formula; symmetry; case; functional; remark; result
loss of one H atom from adsorbed HCOO to the Ni(111) surface, leaving CO2* and H*; -; -; RPBE//rev-vdW-DF2; not checked against measurements; Δ_rE for separately adsorbed species -0.23 eV
AbA-BcB-stacked bilayer of Janus WSSe (Se-W-S, bottom to top) on MoSe2; -; stacking listed bottom to top, anions in uppercase, layers strained to a common in-plane lattice constant; optB86b-vdW; not checked against measurements; "VBM relative to the vacuum level above -5.863 eV; CBM vs. vacuum (top surface) -4.719 eV"
polar orthorhombic (Pca21) Hf0.5Zr0.5O2 with Ga on 6.25% of the cation sites and compensating vacancies on 1.56% of the O sites; -; stress-free, one quasi-random Hf15Zr15Ga2O63 cell, uniform polarization reversal through the tetragonal structure; DFT (r2SCAN); "not checked against measurements; the tetragonal structure is distorted"; "energy barrier for polarization reversal 42.5 meV per formula unit; energy offset of the reversed-polarization state from the starting state, without dopant migration 33.3 meV per formula unit; spontaneous polarization P_s (half the switched charge along c) 42.3 μC cm⁻²"
BN; P63mc, hexagonal; twin-like I3 (T2) stacking fault on (0001) planes; DFT (r2SCAN); -; "expansion normal to the fault plane -0.039 Å; −eΔφ across the fault, going toward the cation face (φ = electrostatic potential) -0.087 eV"
InGaZnO4 (amorphous, low density, 4.75 g/cm³); -; "Zn atom (bonded to 4 O; 3.88 Å from the defect) at interstitial H (charge +1; as a hydroxyl; nearest metals Ga at 2.4 Å, Ga at 2.6 Å, Zn at 2.7 Å, Zn at 2.9 Å and In at 3.2 Å)"; DFT (r2SCAN); "such values missed their lab check; a learned potential made the glass"; "⁶⁷Zn quadrupole coupling constant (C_Q) 14.9 MHz; quadrupole asymmetry parameter η 0.45"
RuO4(g) → Ru(s) + 2 O2(g); -; -; r2SCAN+rVV10//rev-vdW-DF2; this method missed its lab check, putting depositions too far uphill; "ZPE-uncorrected reaction energy (electronic energies only) 2.75 eV; thermodynamic driving force as ΔG of reaction at 200 °C, each gas at 1 bar 1.97 eV; thermodynamic driving force as ΔG of reaction at 300 °C, each gas at 1 bar 1.81 eV; thermodynamic driving force as ΔG of reaction at 400 °C, each gas at 1 bar 1.65 eV"
H-covered 4H-SiC(0001) with bilayer steps; -; "band of the bend of CH bonded to three Si (2 modes per cell) at the reacting site before the step H* + H* → H2(g) (at an atom of a step's edge and the lower terrace's nearest (C-H and Si-H); with very narrow terraces), 2.6 nm² cell"; DFT (PBEsol); -; harmonic vibrational frequency (intensity-weighted average) 926 cm⁻¹
single gas-phase pair of neutral Zr and Sb atoms; -; head-on approach along the lowest potential curve found, at the stated c.m. energy; scalar-relativistic CCSD(T); not checked against measurements; "distance of closest approach at 1 eV 2.058 Å; distance of closest approach at 30 eV 1.538 Å; distance of closest approach at 100 eV 1.229 Å; distance of closest approach at 300 eV 0.952 Å; distance of closest approach at 1000 eV 0.702 Å; distance of closest approach at 3000 eV 0.4971 Å"
gaseous NFBr⁺; -; singlet, cation of: bromofluoronitrogen; ωB97X-D3(BJ); -; E_ZPE 0.154 eV
am-SiO2 with a surface OH concentration of 4.1 per nm²; -; "O atom (in C2H6HfO2; bonded to C and Hf; accepting an H bond from O; one of 2 alike) of the adsorbed product of the step O-H* + O-Hf(OMe)3* → (O)2Hf(OMe)2* + MeOH (earlier: Hf(OMe)4 monomer binds at O-H and loses OMe as MeOH), adsorption density 0.69 nm⁻²"; HSE06 ΔSCF on r2SCAN+rVV10 geometries; "not checked against measurements; one small patch, and a learned potential made the glass; the surface is metastable, as it has a lower form; the product may have lower forms"; O 1s core-level shift (CLS) from the O with bonded neighbors C and Hf in an isolated Hf(OMe)4 molecule 0.60 eV
gaseous c-C3F6O⁺; -; doublet, rearranged, cation of: hexafluoropropylene oxide; ωB97X-D3(BJ); -; "minimum Hirshfeld charge on a single F atom -0.05 e; most positive Hirshfeld charge on a single F atom 0.10 e; minimum Hirshfeld charge on a single C atom 0.17 e; most positive Hirshfeld charge on a single C atom 0.47 e; net atomic charge of oxygen in the Hirshfeld scheme -0.02 e; lowest spin population on an individual fluorine atom from Hirshfeld analysis 0.00"
a free-standing (112) film of 6 cation layers cut from anatase (I41/amd) TiO2; -; at +2% biaxial strain, bare; HSE06 on r2SCAN+rVV10 geometries; "not checked against measurements; the k-mesh can miss a band edge"; "average ionization potential of the two surfaces 8.90 eV; electron affinity averaged over both surfaces 5.07 eV; calculated bandgap energy (counting any surface states) 3.83 eV"